We ran TASK on r²SCAN geometries on bulk GaAs (F-43m) in which 3.7% of the gallium sites are occupied by zinc (impurity density 8.1×10²⁰ cm⁻³) (periodic charge-neutral doping, pristine r2SCAN lattice constants, SOC not included) (remark: the same calculation in HSE06 missed its lab check) and found that its energy upshift ΔE of the fundamental absorption edge is 0.421 eV, its hole optical effective mass is 0.409 mₑ and its unscreened plasma frequency is 1.66 eV.

When R3m-phase InGaZnO4 doped on the Zn site at Zr/(Zr + Zn) = 25 at.% (3.1×10²¹ Zr atoms/cm³) (crystalline, Ga and Zn in distinct layers, ordered neutral dopants, lattice constants fixed at pristine r2SCAN values, SOC neglected) is calculated with r2SCAN meta-GGA (remark: the same calculation in HSE06 missed its lab check), the band-filling shift of the absorption edge for as many electrons in the rigid bands of the dopant-free host is 2.686 eV, the electron effective mass from the plasma frequency (undoped host, rigid bands, same n) is 0.797 mₑ and the unscreened plasmon energy of the undoped host at matched electron density in the rigid-band approximation (RBA) is 3.26 eV.

We ran r2SCAN meta-GGA on the P42/mnm phase of SnO2 containing 1.7×10²¹ hydrogen atoms per cm³ in place of 3.12% of its oxygen atoms (periodic charge-neutral doping, pristine r2SCAN lattice constants, SOC not included) (remark: the same calculation in HSE06 missed its lab check) and found that its band-filling shift of the absorption edge for as many electrons in the rigid bands of the dopant-free host is 1.818 eV, its electron effective mass from the plasma frequency (undoped host, rigid bands, same n) is 0.454 mₑ and its unscreened plasmon energy of the undoped host at matched electron density in the rigid-band approximation (RBA) is 2.29 eV.

We ran r2SCAN meta-GGA on ZnO in the P63mc structure containing 8.8×10²⁰ aluminum impurities per cubic centimeter on 2.08% of the zinc lattice positions (periodic charge-neutral doping, pristine r2SCAN lattice constants, SOC not included) (remark: the same calculation in HSE06 missed its lab check) and found that its band-filling shift of the absorption edge for as many electrons in the rigid bands of the dopant-free host is 1.176 eV, its electron effective mass from the plasma frequency (undoped host, rigid bands, same n) is 0.437 mₑ and its unscreened plasmon energy of the undoped host at matched electron density in the rigid-band approximation (RBA) is 1.67 eV.

We ran r2SCAN meta-GGA on Si-doped InAs (F-43m, 6.25% of In sites substituted, 1.1×10²¹ cm⁻³) (periodic dopant array, charge state q = 0, cell fixed to the undoped r2SCAN+rVV10 lattice, no SOC) (remark: the same calculation in HSE06 missed its lab check; the sampled k-points may miss some valleys) and found that its shift of the absorption edge to higher energy in the dopant-free host with the same number of extra electrons in jellium is 1.555 eV, its optical effective mass of the undoped host with the same number of electrons added in a jellium background is 0.256 mₑ and its unscreened ω_p of the jellium-compensated pristine host at equal electron concentration is 2.45 eV.

When bulk InP (F-43m) in which 3.7% of the phosphorus sites are occupied by selenium (impurity density 7.3×10²⁰ cm⁻³) (periodic dopant array, charge state q = 0, cell fixed to the undoped r2SCAN+rVV10 lattice, no SOC) is calculated with LAK on r²SCAN geometries (remark: the same calculation in HSE06 missed its lab check), the band-filling shift of the absorption edge for as many electrons in the rigid bands of the dopant-free host is 0.924 eV, the electron effective mass from the plasma frequency (undoped host, rigid bands, same n) is 0.302 mₑ and the unscreened plasmon energy of the undoped host at matched electron density in the rigid-band approximation (RBA) is 1.82 eV.

When bulk GaN (P63mc) in which magnesium occupies 2.78% of the gallium positions (impurity density 1.2×10²¹ cm⁻³) (periodic charge-neutral doping, pristine r2SCAN lattice constants, SOC not included) is calculated with HSE06 on r²SCAN geometries (remark: this method missed its lab check), the energy upshift ΔE of the fundamental absorption edge is 0.251 eV, the hole optical effective mass is 1.38 mₑ and the unscreened plasma frequency is 1.11 eV.

We ran r2SCAN meta-GGA on R3m-phase InGaZnO4 doped on the Ga site at Ta/(Ta + Ga) = 11.1 at.% (1.4×10²¹ Ta atoms/cm³) (crystalline, Ga and Zn in distinct layers, ordered neutral dopants, lattice constants fixed at pristine r2SCAN values, SOC neglected) (remark: the same calculation in HSE06 missed its lab check) and found that its band-filling shift of the absorption edge for as many electrons in the rigid bands of the dopant-free host is 1.882 eV, its electron effective mass from the plasma frequency (undoped host, rigid bands, same n) is 0.639 mₑ and its unscreened plasmon energy of the undoped host at matched electron density in the rigid-band approximation (RBA) is 2.42 eV.

We ran LAK on r²SCAN geometries on ZnO in the P63mc structure containing 8.8×10²⁰ titanium impurities per cubic centimeter on 2.08% of the zinc lattice positions (periodic charge-neutral doping, pristine r2SCAN lattice constants, SOC not included) (remark: the same calculation in HSE06 missed its lab check) and found that its band-filling shift of the absorption edge for as many electrons in the rigid bands of the dopant-free host is 1.615 eV, its electron effective mass from the plasma frequency (undoped host, rigid bands, same n) is 0.520 mₑ and its unscreened plasmon energy of the undoped host at matched electron density in the rigid-band approximation (RBA) is 2.16 eV.

We ran r2SCAN meta-GGA on SnO2 (space group P42/mnm) with 1.04% of the O atoms replaced by Cl (5.7×10²⁰ cm⁻³) (periodic dopants (q = 0, site sym. mm2), undoped r2SCAN cell, w/o SOC) (remark: the same calculation in HSE06 missed its lab check; another form is close in energy, and other methods may prefer it) and found that its band-filling shift of the absorption edge for as many electrons in the rigid bands of the dopant-free host is 1.027 eV, its electron effective mass from the plasma frequency (undoped host, rigid bands, same n) is 0.344 mₑ and its unscreened plasmon energy of the undoped host at matched electron density in the rigid-band approximation (RBA) is 1.52 eV.

We ran TASK on r²SCAN geometries on bulk Ge (Fd-3m) containing Ga_Ge defects at a site fraction of 0.463% (2.0×10²⁰ cm⁻³) (periodic neutral impurities, r2SCAN lattice of the undoped host, spin-orbit coupling neglected, conduction band minimum taken at the L point) (remark: the same calculation in HSE06 missed its lab check) and found that its shift of the absorption edge to higher energy in the dopant-free host with the same number of holes in jellium is 0.334 eV, its hole optical effective mass (undoped host, same hole concentration, jellium background) is 0.239 mₑ and its unscreened plasma energy of the undoped host at the same hole concentration with a jellium background is 1.08 eV.

We ran LAK on r²SCAN geometries on Ge (Fd-3m) with Al on 0.463% of the Ge sites (2.0×10²⁰ cm⁻³) (periodic array of neutral dopants, at the undoped r2SCAN lattice, no spin-orbit coupling, conduction band edge taken at L) (remark: the same calculation in HSE06 missed its lab check) and found that its energy upshift ΔE of the fundamental absorption edge is 0.272 eV, its hole optical effective mass is 0.270 mₑ and its unscreened plasma frequency is 1.02 eV.

We ran HSE06 on r²SCAN geometries on bulk GaAs (F-43m) in which 3.12% of the gallium sites are occupied by germanium (impurity density 6.9×10²⁰ cm⁻³) (periodic charge-neutral doping, pristine r2SCAN lattice constants, SOC not included) (remark: this method missed its lab check; the sampled k-points may miss some valleys) and found that its shift of the absorption edge to higher energy in the dopant-free host with the same number of extra electrons in jellium is 0.771 eV, its optical effective mass of the undoped host with the same number of electrons added in a jellium background is 0.194 mₑ and its unscreened ω_p of the jellium-compensated pristine host at equal electron concentration is 2.21 eV.

When bulk GaAs (F-43m) in which 3.12% of the arsenic sites are occupied by sulfur (impurity density 6.9×10²⁰ cm⁻³) (periodic charge-neutral doping, pristine r2SCAN lattice constants, SOC not included) is calculated with r2SCAN meta-GGA (remark: the same calculation in HSE06 missed its lab check; the sampled k-points may miss some valleys), the shift of the absorption edge to higher energy in the dopant-free host with the same number of extra electrons in jellium is 0.791 eV, the optical effective mass of the undoped host with the same number of electrons added in a jellium background is 0.198 mₑ and the unscreened ω_p of the jellium-compensated pristine host at equal electron concentration is 2.19 eV.

We ran LAK on r²SCAN geometries on InP (F-43m) with Be on 3.12% of the In sites (6.1×10²⁰ cm⁻³) (periodic array of neutral dopants, at the undoped r2SCAN+rVV10 lattice, no spin-orbit coupling) (remark: the same calculation in HSE06 missed its lab check) and found that its band-filling shift of the absorption edge for as many holes in the rigid bands of the dopant-free host is 0.315 eV, its optical m* (undoped host, RBA, same hole density p) is 0.551 mₑ and its unscreened free-carrier plasma energy from rigid emptying of the undoped host's valence bands to the same hole concentration is 1.24 eV.

When β-Ga2O3 (C2/m) with substitutional F_O at a concentration of 3.2×10²¹ cm⁻³ (5.56% of O sites) (ordered array of neutral impurities, 3 nearest-neighbor Ga of which 1 tetrahedral, pure host's r2SCAN lattice, local symmetry C_s, spin-orbit coupling neglected) is calculated with r2SCAN meta-GGA (remark: the same calculation in HSE06 missed its lab check; another form is close in energy, and other methods may prefer it), the band-filling shift of the absorption edge for as many electrons in the rigid bands of the dopant-free host is 1.910 eV, the electron effective mass from the plasma frequency (undoped host, rigid bands, same n) is 0.593 mₑ and the unscreened plasmon energy of the undoped host at matched electron density in the rigid-band approximation (RBA) is 2.72 eV.

When In-site-doped In2O3 (Ia-3) with [Ta]/([Ta] + [In]) = 3.12% (9.5×10²⁰ cm⁻³) (neutral dopant in a periodic supercell, site coordinated by 6 O, undoped r2SCAN lattice parameters, site symmetry 2, without SOC) is calculated with r2SCAN meta-GGA (remark: the same calculation in HSE06 missed its lab check; another form is close in energy, and other methods may prefer it), the band-filling shift of the absorption edge for as many electrons in the rigid bands of the dopant-free host is 1.716 eV, the electron effective mass from the plasma frequency (undoped host, rigid bands, same n) is 0.463 mₑ and the unscreened plasmon energy of the undoped host at matched electron density in the rigid-band approximation (RBA) is 2.38 eV.

When R3m-phase InGaZnO4 doped on the In site at Zr/(Zr + In) = 25 at.% (3.1×10²¹ Zr atoms/cm³) (crystalline, Ga and Zn in distinct layers, ordered neutral dopants, lattice constants fixed at pristine r2SCAN values, SOC neglected) is calculated with TASK on r²SCAN geometries (remark: the same calculation in HSE06 missed its lab check), the band-filling shift of the absorption edge for as many electrons in the rigid bands of the dopant-free host is 1.906 eV, the electron effective mass from the plasma frequency (undoped host, rigid bands, same n) is 0.655 mₑ and the unscreened plasmon energy of the undoped host at matched electron density in the rigid-band approximation (RBA) is 2.54 eV.

We ran TASK on r²SCAN geometries on bulk InAs (F-43m) in which 1.56% of the indium sites are occupied by beryllium (impurity density 2.8×10²⁰ cm⁻³) (periodic dopant array, charge state q = 0, cell fixed to the undoped r2SCAN+rVV10 lattice, no SOC) (remark: the same calculation in HSE06 missed its lab check) and found that its energy upshift ΔE of the fundamental absorption edge is 0.257 eV, its hole optical effective mass is 0.459 mₑ and its unscreened plasma frequency is 0.913 eV.

We ran LAK on r²SCAN geometries on In2O3 (Ia-3) with Ge on 6.25% of the In sites (1.9×10²¹ cm⁻³) (periodic array of neutral dopants, site beside 6 O, at the undoped r2SCAN lattice, site symmetry -3, no spin-orbit coupling) (remark: the same calculation in HSE06 missed its lab check; another form is close in energy, and other methods may prefer it) and found that its band-filling shift of the absorption edge for as many electrons in the rigid bands of the dopant-free host is 1.680 eV, its electron effective mass from the plasma frequency (undoped host, rigid bands, same n) is 0.463 mₑ and its unscreened plasmon energy of the undoped host at matched electron density in the rigid-band approximation (RBA) is 2.39 eV.

We ran HSE06 on r²SCAN geometries on SnO2 (space group P42/mnm) with 1.56% of the O atoms replaced by F (8.6×10²⁰ cm⁻³) (periodic charge-neutral doping, pristine r2SCAN lattice constants, SOC not included) (remark: this method missed its lab check) and found that its band-filling shift of the absorption edge for as many electrons in the rigid bands of the dopant-free host is 1.295 eV, its electron effective mass from the plasma frequency (undoped host, rigid bands, same n) is 0.361 mₑ and its unscreened plasmon energy of the undoped host at matched electron density in the rigid-band approximation (RBA) is 1.81 eV.

When β-Ga2O3 (C2/m) with substitutional Zr_Ga at a concentration of 1.6×10²¹ cm⁻³ (4.17% of Ga sites) (uncharged dopants in a regular array, each next to 6 oxygen atoms, r2SCAN lattice as before doping, mirror-only site symmetry, SOC ignored) is calculated with LAK on r²SCAN geometries (remark: the same calculation in HSE06 missed its lab check), the band-filling shift of the absorption edge for as many electrons in the rigid bands of the dopant-free host is 1.350 eV, the electron effective mass from the plasma frequency (undoped host, rigid bands, same n) is 0.483 mₑ and the unscreened plasmon energy of the undoped host at matched electron density in the rigid-band approximation (RBA) is 2.13 eV.

When bulk InAs (F-43m) in which 1.56% of the indium sites are occupied by cadmium (impurity density 2.8×10²⁰ cm⁻³) (periodic dopant array, charge state q = 0, cell fixed to the undoped r2SCAN+rVV10 lattice, no SOC) is calculated with LAK on r²SCAN geometries (remark: the same calculation in HSE06 missed its lab check), the band-filling shift of the absorption edge for as many holes in the rigid bands of the dopant-free host is 0.239 eV, the optical m* (undoped host, RBA, same hole density p) is 0.482 mₑ and the unscreened free-carrier plasma energy from rigid emptying of the undoped host's valence bands to the same hole concentration is 0.891 eV.

When bulk Ge (Fd-3m) containing Tl_Ge defects at a site fraction of 1.56% (6.8×10²⁰ cm⁻³) (periodic neutral impurities, r2SCAN lattice of the undoped host, spin-orbit coupling neglected, conduction band minimum taken at the L point) is calculated with r2SCAN meta-GGA (remark: the same calculation in HSE06 missed its lab check), the band-filling shift of the absorption edge for as many holes in the rigid bands of the dopant-free host is 0.637 eV, the optical m* (undoped host, RBA, same hole density p) is 0.287 mₑ and the unscreened free-carrier plasma energy from rigid emptying of the undoped host's valence bands to the same hole concentration is 1.81 eV.

We ran LAK on r²SCAN geometries on bulk ZnO (P63mc) in which scandium occupies 6.25% of the zinc positions (impurity density 2.6×10²¹ cm⁻³) (periodic charge-neutral doping, pristine r2SCAN lattice constants, SOC not included) (remark: the same calculation in HSE06 missed its lab check) and found that its band-filling shift of the absorption edge for as many electrons in the rigid bands of the dopant-free host is 1.965 eV, its electron effective mass from the plasma frequency (undoped host, rigid bands, same n) is 0.579 mₑ and its unscreened plasmon energy of the undoped host at matched electron density in the rigid-band approximation (RBA) is 2.51 eV.

We ran TASK on r²SCAN geometries on bulk GaAs (F-43m) in which 1.56% of the arsenic sites are occupied by tellurium (impurity density 3.4×10²⁰ cm⁻³) (periodic charge-neutral doping, pristine r2SCAN lattice constants, SOC not included) (remark: the same calculation in HSE06 missed its lab check; the sampled k-points may miss some valleys) and found that its shift of the absorption edge to higher energy in the dopant-free host with the same number of extra electrons in jellium is 0.584 eV, its optical effective mass of the undoped host with the same number of electrons added in a jellium background is 0.188 mₑ and its unscreened ω_p of the jellium-compensated pristine host at equal electron concentration is 1.59 eV.

When bulk InAs (F-43m) in which 3.7% of the arsenic sites are occupied by tellurium (impurity density 6.6×10²⁰ cm⁻³) (periodic dopant array, charge state q = 0, cell fixed to the undoped r2SCAN+rVV10 lattice, no SOC) is calculated with HSE06 on r²SCAN geometries (remark: this method missed its lab check; the sampled k-points may miss some valleys), the shift of the absorption edge to higher energy in the dopant-free host with the same number of extra electrons in jellium is 1.487 eV, the optical effective mass of the undoped host with the same number of electrons added in a jellium background is 0.231 mₑ and the unscreened ω_p of the jellium-compensated pristine host at equal electron concentration is 1.98 eV.

We ran TASK on r²SCAN geometries on InP (F-43m) with Cd on 1.56% of the In sites (3.1×10²⁰ cm⁻³) (periodic array of neutral dopants, at the undoped r2SCAN+rVV10 lattice, no spin-orbit coupling) (remark: the same calculation in HSE06 missed its lab check) and found that its band-filling shift of the absorption edge for as many holes in the rigid bands of the dopant-free host is 0.213 eV, its optical m* (undoped host, RBA, same hole density p) is 0.487 mₑ and its unscreened free-carrier plasma energy from rigid emptying of the undoped host's valence bands to the same hole concentration is 0.932 eV.

When R3m-phase InGaZnO4 doped on the Ga site at Ge/(Ge + Ga) = 25 at.% (3.1×10²¹ Ge atoms/cm³) (crystalline, Ga and Zn in distinct layers, ordered neutral dopants, lattice constants fixed at pristine r2SCAN values, SOC neglected) is calculated with LAK on r²SCAN geometries (remark: the same calculation in HSE06 missed its lab check), the band-filling shift of the absorption edge for as many electrons in the rigid bands of the dopant-free host is 1.960 eV, the electron effective mass from the plasma frequency (undoped host, rigid bands, same n) is 0.646 mₑ and the unscreened plasmon energy of the undoped host at matched electron density in the rigid-band approximation (RBA) is 2.56 eV.

We ran LAK on r²SCAN geometries on Zr-doped InGaZnO4 (R3m, 6.25% of Zn sites, 7.7×10²⁰ cm⁻³) (crystalline, Ga and Zn in distinct layers, ordered neutral dopants, lattice constants fixed at pristine r2SCAN values, SOC neglected) (remark: the same calculation in HSE06 missed its lab check) and found that its band-filling shift of the absorption edge for as many electrons in the rigid bands of the dopant-free host is 1.409 eV, its electron effective mass from the plasma frequency (undoped host, rigid bands, same n) is 0.497 mₑ and its unscreened plasmon energy of the undoped host at matched electron density in the rigid-band approximation (RBA) is 2.06 eV.

We ran LAK on r²SCAN geometries on InAs (F-43m) with Zn on 6.25% of the In sites (1.1×10²¹ cm⁻³) (periodic array of neutral dopants, at the undoped r2SCAN+rVV10 lattice, no spin-orbit coupling) (remark: the same calculation in HSE06 missed its lab check) and found that its energy upshift ΔE of the fundamental absorption edge is 0.514 eV, its hole optical effective mass is 0.519 mₑ and its unscreened plasma frequency is 1.72 eV.

We ran LAK on r²SCAN geometries on bulk GaN (P63mc) in which sulfur occupies 2.78% of the nitrogen positions (impurity density 1.2×10²¹ cm⁻³) (periodic charge-neutral doping, pristine r2SCAN lattice constants, SOC not included) (remark: the same calculation in HSE06 missed its lab check) and found that its band-filling shift of the absorption edge for as many electrons in the rigid bands of the dopant-free host is 1.488 eV, its electron effective mass from the plasma frequency (undoped host, rigid bands, same n) is 0.460 mₑ and its unscreened plasmon energy of the undoped host at matched electron density in the rigid-band approximation (RBA) is 1.91 eV.